r²SCAN run on ScNiZn5 in P4/mmm, no. 123 finished: calculated band gap Eg = 0.0 eV
r²SCAN+rVV10 run on CaGa2Cl8 in C2/c finished: calculated band gap Eg = 4.8 eV